{"compound": "ZrNF", "space_group": "P21/c", "method": "DFT (r2SCAN)", "enthalpy of formation [eV atom⁻¹]": -2.8}
{"compound": "Tl4UO5", "space_group": "I4/m", "method": "DFT (r2SCAN)", "enthalpy of formation [eV atom⁻¹]": -1.8}
{"compound": "NaLi3H4 (sodium lithium hydride)", "space_group": "Pm-3m", "method": "DFT (r2SCAN)", "enthalpy of formation [eV atom⁻¹]": -0.4}
{"compound": "LaIr4B4 (lanthanum iridium boride)", "space_group": "P42/nmc", "system": "spin-restricted", "method": "DFT (r2SCAN)", "enthalpy of formation [eV atom⁻¹]": -0.5}
{"compound": "Li4O(OH)2", "space_group": "I4/mmm", "method": "DFT (r2SCAN)", "enthalpy of formation [eV atom⁻¹]": -1.7}
{"compound": "Li2PdSi3 (lithium palladium silicide)", "space_group": "P63/mmc", "method": "DFT (r2SCAN)", "enthalpy of formation [eV atom⁻¹]": -0.4}
{"compound": "Ba2ZnN2 (barium zinc nitride)", "space_group": "I4/mmm", "method": "r2SCAN+rVV10", "enthalpy of formation [eV atom⁻¹]": -0.7}
{"compound": "intermetallic MgPtAl", "space_group": "P4/nmm", "method": "DFT (r2SCAN)", "enthalpy of formation [eV atom⁻¹]": -0.9}